HSE06 ΔSCF on r2SCAN+rVV10 geometries predicts that a surface Hf atom (bonded to 5 F and 2 O, and to N of the adsorbate; 1.0 Å below the adsorbate-free surface's top heavy atom) beside intact adsorbed Hf(NMe2)4 on fluorinated monoclinic HfO<sub>2</sub>(-111) surface (18.3 F/nm²) (coverage = 0.76/nm2) (remark: its lab check passed, but had no case like this; the surface is metastable, as it has a lower form; a bond of the surface opens; less sure, as electrons probably drifted into a level that the hole pulls down; less sure for a transition metal in a compound) has a Hf 4f7/2 CLS relative to the substrate component of 1.49 eV.